First-principles data

native oxide of Co metal (wurtzite CoO(0001) model, 5.7 bridging OH groups per nm²), reaction O-H* + Hf(NMe2)4 → O-Hf(NMe2)3* + HNMe2 (Hf(NMe2)4 = tetrakis(dimethylamido)hafnium) at a full inhibitor layer of 3-hexyne (bound by hexyne + H* → C6H11*; 2.8 per nm²), less one molecule per cell,, supercell area of 1.40 nm²
functional: optB88-vdW//r2SCAN+rVV10
remark: not checked against measurements; the top may be a constrained point on the way into the layer; this method nearly closes the oxide's gap
transition-state energy (relative to the separated reactants): -0.45 eV